At the PBE0-D3(BJ)//ωB97X-D3(BJ) level, neutral loss of OH on electron ionization of gaseous Ti(OH)4 (products: Ti(OH)3⁺ + OH + 2 e⁻) (remark: not checked against measurements) shows a 0 K thermochemical threshold energy of 11.73 eV.
According to r²SCAN-D4//ωB97X-D3(BJ), the gas-phase dissociative electron attachment e⁻ + BBr3(PMe3) → BBr3⁻ + PMe3 (remark: not checked against measurements) has a 0 K thermochemical threshold energy of 0.51 eV.
At the r²SCAN-D4//ωB97X-D3(BJ) level, the gas-phase dissociative electron attachment e⁻ + GeEtCl3 → GeCl3 + C2H5⁻ (remark: not checked against measurements) shows a 0 K thermochemical threshold energy of 3.37 eV.
According to r²SCAN-D4//ωB97X-D3(BJ), the gas-phase ion-pair formation e⁻ + GaH3(NHMe2) → GaH2(NHMe2)⁺ + H⁻ + e⁻ (remark: not checked against measurements) has a 0 K thermochemical threshold energy of 8.26 eV.
At the B2GP-PLYP-D3(BJ)//ωB97X-D3(BJ) level, gas-phase dissociative electron capture by [ZnCl2(py)] producing Cl⁻ and neutral [ZnCl(py)] (py: pyridine) (remark: not checked against measurements) shows a 0 K thermochemical threshold energy of 1.21 eV.
According to B2GP-PLYP-D3(BJ)//ωB97X-D3(BJ), the gas-phase dissociative ionization e⁻ + CF3CH2 → CH2=CF2 + F⁺ + 2 e⁻ (parent molecule: 2,2,2-trifluoroethyl radical) (remark: not checked against measurements) has a 0 K thermochemical threshold energy of 19.97 eV.
At the ωB97M-V//ωB97X-D3(BJ) level, the electron-induced heterolysis SnH3(NCO) → SnH3⁺ + NCO⁻ in the gas phase (remark: not checked against measurements) shows a 0 K thermochemical threshold energy of 7.95 eV.
According to ωB97M-V//ωB97X-D3(BJ), the dissociative attachment process e + SbOBr3 → O⁻ + SbBr3 in the gas phase (remark: not checked against measurements) has a 0 K thermochemical threshold energy of 0.80 eV.
According to PBE0-D3(BJ)//ωB97X-D3(BJ), the electron-impact fragmentation of SnH3I gas into the cation SnH2I⁺ and the atomic anion H⁻ (remark: not checked against measurements) has a 0 K thermochemical threshold energy of 9.94 eV.
At the B2GP-PLYP-D3(BJ)//ωB97X-D3(BJ) level, the PbF2⁺ + O + 2e⁻ channel in electron ionization of gaseous PbOF2 (remark: not checked against measurements) shows a 0 K thermochemical threshold energy of 11.96 eV.
At the B2GP-PLYP-D3(BJ)//ωB97X-D3(BJ) level, the CCl2CCl + Cl⁺ + 2e⁻ channel in the electron ionization of gas-phase C2Cl4 (parent molecule: tetrachloroethylene) (remark: this method's mean absolute error is over its lab check's limit) shows a 0 K thermochemical threshold energy of 16.66 eV.
According to B2GP-PLYP-D3(BJ)//ωB97X-D3(BJ), the gas-phase ion-pair formation e⁻ + Bi(SiH3)3 → Bi(SiH3)2⁺ + SiH3⁻ + e⁻ (remark: not checked against measurements) has a 0 K thermochemical threshold energy of 8.50 eV.
At the r²SCAN-D4//ωB97X-D3(BJ) level, dissociative electron attachment to gas-phase IrHF2 yielding IrF2⁻ + H (remark: not checked against measurements) shows a 0 K thermochemical threshold energy of 0.35 eV.
At the B2GP-PLYP-D3(BJ)//ωB97X-D3(BJ) level, the electron-impact fragmentation of Co(SiCl3)(CO)4 gas into the anion Co(SiCl3)(CO)3⁻ and the cation CO⁺ (remark: not checked against measurements; the double hybrid and the other functionals disagree; spin-contaminated) shows a 0 K thermochemical threshold energy of 14.34 eV.
According to ωB97M-V//ωB97X-D3(BJ), the gas-phase dissociative electron attachment e⁻ + CuClBr → CuCl + Br⁻ (remark: not checked against measurements; the double hybrid and the other functionals disagree) has a 0 K thermochemical threshold energy of -1.24 eV.
According to B2GP-PLYP-D3(BJ)//ωB97X-D3(BJ), the gas-phase dissociative ionization e⁻ + HfCl3(OtBu) → HfCl3 + OtBu⁺ (rearranged) + 2 e⁻ (remark: not checked against measurements) has a 0 K thermochemical threshold energy of 11.51 eV.
According to CCSD(T)//ωB97X-D3(BJ), the gas-phase DEA channel CoCl2(OH2) + e⁻ → CoCl2⁻ + H2O (remark: not checked against measurements) has a 0 K thermochemical threshold energy of -1.76 eV.
According to B2GP-PLYP-D3(BJ)//ωB97X-D3(BJ), the gas-phase dissociative ionization e⁻ + n-C6H14 → CH3CH2CHCH2CH2CH3 + H⁺ + 2 e⁻ (parent molecule: hexane) (remark: this method's mean absolute error is over its lab check's limit) has a 0 K thermochemical threshold energy of 17.67 eV.
At the r²SCAN-D4//ωB97X-D3(BJ) level, the gas-phase dissociative electron attachment e⁻ + RuMeCl3 → RuCl3 + CH3⁻ (remark: not checked against measurements; a ground state's spin is unsure) shows a 0 K thermochemical threshold energy of 2.06 eV.
At the CCSD(T)//ωB97X-D3(BJ) level, dissociative electron attachment to gas-phase IrO2Br yielding IrO2⁻ + Br (remark: not checked against measurements; some of this molecule's thresholds have a large triples correction) shows a 0 K thermochemical threshold energy of -0.61 eV.
According to PBE0-D3(BJ)//ωB97X-D3(BJ), the gas-phase ion-pair formation e⁻ + Zr(CH2tBu)Cl3 → Zr(CH2tBu)Cl2⁺ (rearranged) + Cl⁻ + e⁻ (remark: not checked against measurements) has a 0 K thermochemical threshold energy of 7.77 eV.
According to r²SCAN-D4//ωB97X-D3(BJ), the gas-phase dissociative electron attachment e⁻ + n-C3F7I → CF3CFCF2I⁻ (as loosely held pieces) + F (parent molecule: heptafluoro-1-iodopropane) (remark: not checked against measurements) has a 0 K thermochemical threshold energy of 1.40 eV.
According to ωB97M-V//ωB97X-D3(BJ), the gas-phase dissociative ionization e⁻ + SeCl(SMe) → SeCl + SMe⁺ + 2 e⁻ (remark: not checked against measurements) has a 0 K thermochemical threshold energy of 11.58 eV.
According to r²SCAN-D4//ωB97X-D3(BJ), the gas-phase dissociative ionization e⁻ + SeMeCl → SeCl + CH3⁺ + 2 e⁻ (remark: not checked against measurements) has a 0 K thermochemical threshold energy of 12.56 eV.